Calculated properties

DFT-PBEsol predicts that AsIn3NSb in No. 8 has a transverse speed of sound in a polycrystal of 2.009 km/s and an elastic Debye temperature of 229.7 K.

SevenNet-l3i5 (machine-learned potential) gives CuGa2In2O8Zn in No. 6 a transverse speed of sound in a polycrystal of 2.695 km/s and an elastic Debye temperature of 393.5 K.

DFT-PBEsol predicts that MgO5Si2 in No. 63 has a transverse speed of sound in a polycrystal of 4.886 km/s and an elastic Debye temperature of 766.5 K.

DFT-PBEsol gives In2NbRh4V3 in No. 38 a transverse speed of sound in a polycrystal of 2.528 km/s and an elastic Debye temperature of 342.7 K.

SevenNet-0+D3(BJ) (machine-learned potential) gives ClF3HNa5 in No. 8 a transverse speed of sound in a polycrystal of 3.074 km/s and an elastic Debye temperature of 416.0 K.

PET-MAD-S 1.6 (machine-learned potential) predicts that Rb2TeBrCl3I2 in Cm has a transverse speed of sound in a polycrystal of 1.094 km/s and an elastic Debye temperature of 109.4 K.

PET-OMAD-S+D3(BJ) (machine-learned potential) gives Sn2BiSbSeS4 in Cm a transverse speed of sound in a polycrystal of 1.842 km/s and an elastic Debye temperature of 211.7 K.

PET-OMat-S (machine-learned potential) predicts that AlAs3Sc4Se3 in No. 25 has a transverse speed of sound in a polycrystal of 1.492 km/s and an elastic Debye temperature of 163.1 K.

PET-OMat-S (machine-learned potential) gives ordered Fe4NiIn0.5Ga1.5 in No. 6 a transverse speed of sound in a polycrystal of 2.633 km/s and an elastic Debye temperature of 377.2 K.

PET-MAD-S 1.6 (machine-learned potential) predicts that AlInN2 in Cmmm has a transverse speed of sound in a polycrystal of 3.776 km/s and an elastic Debye temperature of 529.8 K.

PET-MAD-S 1.6 (machine-learned potential) predicts that Bi3S2Sc6Te in No. 12 has a transverse speed of sound in a polycrystal of 2.499 km/s and an elastic Debye temperature of 289.7 K.

SevenNet-0 (machine-learned potential) gives Ta2CrMo2Fe in C2/m a transverse speed of sound in a polycrystal of 1.960 km/s and an elastic Debye temperature of 266.4 K.

DFT-PBEsol predicts that Ge2Mn3SiZr3 in No. 189 has a transverse speed of sound in a polycrystal of 3.295 km/s and an elastic Debye temperature of 432.1 K.

Stillinger-Weber (force field) gives Cd5SSe3Te2Zn in No. 6 a transverse speed of sound in a polycrystal of 2.229 km/s and an elastic Debye temperature of 242.6 K.

PET-OMat-S (machine-learned potential) gives ordered Fe5Co6Al0.5In0.5 in No. 12 a transverse speed of sound in a polycrystal of 3.104 km/s and an elastic Debye temperature of 453.3 K.

Stillinger-Weber (force field) gives ordered Zn0.5Cd0.5S0.25Se0.5Te0.25 in No. 38 a transverse speed of sound in a polycrystal of 2.426 km/s and an elastic Debye temperature of 272.5 K.

Stillinger-Weber (force field) predicts that ordered Hg0.2Zn0.8S0.2Te0.5Se0.3 in No. 5 has a transverse speed of sound in a polycrystal of 2.121 km/s and an elastic Debye temperature of 239.2 K.

MACE-MPA-0 (machine-learned potential) predicts that CoMo4Ni3Rh8 in No. 8 has a transverse speed of sound in a polycrystal of 3.338 km/s and an elastic Debye temperature of 464.9 K.

PET-OMat-S+D3(BJ) (machine-learned potential) predicts that ordered Mg0.4Cd0.4Hg0.2Se0.2Te0.8 in No. 5 has a transverse speed of sound in a polycrystal of 1.522 km/s and an elastic Debye temperature of 159.7 K.

DFT-PBEsol gives CuFe2Rh3 in No. 164 a transverse speed of sound in a polycrystal of 2.565 km/s and an elastic Debye temperature of 367.5 K.

DFT-PBEsol predicts that CaCs2SSe3Zn2 in No. 8 has a transverse speed of sound in a polycrystal of 1.942 km/s and an elastic Debye temperature of 211.5 K.

Stillinger-Weber (force field) predicts that ordered Cd0.75Hg0.25Se0.75S0.25 in No. 38 has a transverse speed of sound in a polycrystal of 2.187 km/s and an elastic Debye temperature of 241.5 K.

PET-OMat-S (machine-learned potential) predicts that Ag2AuC6Na3 in No. 12 has a transverse speed of sound in a polycrystal of 2.209 km/s and an elastic Debye temperature of 275.0 K.

DFT-PBEsol predicts that Ag2MnS4Si in No. 121 has a transverse speed of sound in a polycrystal of 2.021 km/s and an elastic Debye temperature of 248.3 K.

SevenNet-0 (machine-learned potential) gives ordered Ge2Sn0.5Si0.5N4 in No. 160 a transverse speed of sound in a polycrystal of 4.328 km/s and an elastic Debye temperature of 654.9 K.

PET-OMat-S (machine-learned potential) predicts that Fe2BiSbO8 in Immm (remark: not the ground state) has a transverse speed of sound in a polycrystal of 3.295 km/s and an elastic Debye temperature of 478.2 K.

DFT-PBEsol predicts that GaRh2SnTa8 in No. 89 has a transverse speed of sound in a polycrystal of 2.011 km/s and an elastic Debye temperature of 261.2 K.

Stillinger-Weber (force field) gives ordered Cd0.25Zn0.375Hg0.375S0.75Se0.25 in No. 1 a transverse speed of sound in a polycrystal of 2.192 km/s and an elastic Debye temperature of 254.3 K.

DFT-PBEsol predicts that Cs2SnZn2Te4 in C2/m has a transverse speed of sound in a polycrystal of 1.579 km/s and an elastic Debye temperature of 160.2 K.

MACE-MPA-0 (machine-learned potential) gives AsAuCaO6Sr in No. 8 a transverse speed of sound in a polycrystal of 2.001 km/s and an elastic Debye temperature of 283.3 K.

MACE-MPA-0 (machine-learned potential) gives LaLu2O6Y in No. 31 a transverse speed of sound in a polycrystal of 2.969 km/s and an elastic Debye temperature of 408.0 K.

PET-OMat-S (machine-learned potential) predicts that Cr9MoW3 in No. 160 has a transverse speed of sound in a polycrystal of 2.531 km/s and an elastic Debye temperature of 360.4 K.